Computed values

orthorhombic Ta$_{2}$NbSi$_{6}$ in C222, +2.4% uniaxial strain along [010] by DFT (PBE) → volume 15 Å³/atom
monoclinic Pb$_{3}$ZnS$_{2}$Se$_{2}$ in Cm by DFT-LDA (remark: doubtful: it includes the strain energy of another functional's geometry) → formation energy -0.4 eV/atom
orthorhombic PbSe in Cmcm by DFT-LDA → electron effective mass 0.11 m_e [experimental value: PbSe (Fm-3m): electron mass 0.3 m_e (density-of-states)]
HfZrO4 in P-4m2 by DFT-LDA → density 8.655 g/cm³, mean distance to the nearest neighbour 2.063 Å